DFT-PBEsol predicts that In7As5Sb2 [Immm] has an average DOS within approximately ±0.4 eV of the Fermi level of 0.517 states/eV per atom.

r2SCAN+D3(BJ)-ATM gives Ti_Zr in Ca1 P2 Zr1 [R-3m] (1/7 substitution) an average DOS within approximately ±0.4 eV of the Fermi level of 0.147 states/eV per atom.

r2SCAN+rVV10 predicts that Ge_Si in Cr3 Nb2 Si1 [P63/mmc] (1/6 substitution) has an average DOS within approximately ±0.4 eV of the Fermi level of 0.514 states/eV per atom.

DFT-r2SCAN gives Br substituting for S in lautite (CuAsS) [Pnma] (1 in 8) an average DOS within approximately ±0.4 eV of the Fermi level of 0.182 states/eV per atom.

r2SCAN+SOC gives neutral Vac_Ir (site 1 of 5) in ordered Hf0.75Ti0.25Ir3 [P4/mmm] (periodic cell with 32 atoms) an average DOS within approximately ±0.4 eV of the Fermi level of 0.731 states/eV per atom.

DFT-HSE06 gives Sr_Ba in Ba1 Ca3 Ir1 [R-3m] (1/7 substitution) an average DOS within approximately ±0.4 eV of the Fermi level of 0.614 states/eV per atom.

OFR2 gives neutral Pd_i in kotulskite (palladium monotelluride) [P63/mmc] (periodic cell with 32 atoms) an average DOS within approximately ±0.4 eV of the Fermi level of 0.546 states/eV per atom.

HSE12s gives Ni2 Si2 Zr1 [I4/mmm] an average DOS within approximately ±0.4 eV of the Fermi level of 0.367 states/eV per atom.

HISS predicts that Al4 W1 [P1] has an average DOS within approximately ±0.4 eV of the Fermi level of 0.232 states/eV per atom.

DFT-r2SCAN gives neutral Vac_O (5-fold site) in Ba2 O6 Y1 Zr1 [C2/m] (periodic cell with 30 atoms) an average DOS within approximately ±0.4 eV of the Fermi level of 0.640 states/eV per atom.

DFT (LDA) gives Sr2Zn7In [P-4m2] an average DOS within approximately ±0.4 eV of the Fermi level of 0.470 states/eV per atom.

DFT-r2SCAN gives C1 Ge5 Pb2 Si4 [R3] an average DOS within approximately ±0.4 eV of the Fermi level of 0.273 states/eV per atom.

MS-PBEl predicts that Cd_Ir in Ir1 Sn1 [P-3m1] (1/18 substitution) has an average DOS within approximately ±0.4 eV of the Fermi level of 0.398 states/eV per atom.

DFT-PBEsol gives Si_Ge in Ga1 Ge3 Te4 Y8 [R-3m] (1/6 substitution) an average DOS within approximately ±0.4 eV of the Fermi level of 0.436 states/eV per atom.

DFT-r2SCAN gives Ca1 Ge1 Pt1 [P31m] an average DOS within approximately ±0.4 eV of the Fermi level of 0.404 states/eV per atom.

MS-B86bl gives neutral Vac_Pd (next to 4 Mg, 6 Pd and 4 Sc) in Mg2 Pd3 Sc1 [P4/mmm] (periodic cell with 24 atoms) an average DOS within approximately ±0.4 eV of the Fermi level of 0.461 states/eV per atom.

DFT-PBEsol predicts that Ga_Si (3-fold site) in Si5 Yb3 [P31m] (1/15 substitution) has an average DOS within approximately ±0.4 eV of the Fermi level of 3.195 states/eV per atom.

optB88-vdW gives Ca3 Ir4 Sn4 [I-43m] an average DOS within approximately ±0.4 eV of the Fermi level of 0.462 states/eV per atom.

optB88-vdW gives La_Sr in Ni4 Sb4 Sr3 [I-42m] (1/9 substitution) an average DOS within approximately ±0.4 eV of the Fermi level of 0.703 states/eV per atom.

r2SCAN+SOC gives a neutral Nb-on-Ti antisite in TiNbMoGa [P4mm] (32-atom cell) an average DOS within approximately ±0.4 eV of the Fermi level of 0.482 states/eV per atom.

DFT-PBEsol predicts that neutral Mo_Rh (next to 2 Mo and 10 Rh) in Mo1 Rh7 [Fm-3m] (periodic cell with 32 atoms) has an average DOS within approximately ±0.4 eV of the Fermi level of 1.068 states/eV per atom.

DFT-PBEsol gives Ge4 Nb3 Ta1 Y2 [C222] (remark: doubtful: it relaxed to a cell whose proportions differ from the given one's by over 8%) an average DOS within approximately ±0.4 eV of the Fermi level of 0.330 states/eV per atom and a ΔE_mix vs. I4/mmm YTa2Ge2 and I4/mmm YNb2Ge2 of -0.047 meV/atom.

MS0 predicts that Ti3Nb13 [Amm2] has an average DOS within approximately ±0.4 eV of the Fermi level of 1.476 states/eV per atom.

DFT-r2SCAN gives neutral Vac_Pt in Ba2 Ge1 Ir1 Pt1 [P4/nmm] (periodic cell with 30 atoms) an average DOS within approximately ±0.4 eV of the Fermi level of 0.441 states/eV per atom.